DFT results

r²SCAN+rVV10 run on orthorhombic potassium yttrium mercury telluride KYHgTe3 in Cmcm, No. 63 finished: lowest optical phonon frequency at Γ = 31 cm-1, highest Γ-point phonon frequency including LO–TO splitting = 185 cm-1
DFT (r2SCAN) run on CsGeF3 in R3m finished: volumetric mass density = 4.09 g/cm^3, energy relative to competing phases = 98 meV atom⁻¹, E_coh per atom = 4.06 eV per atom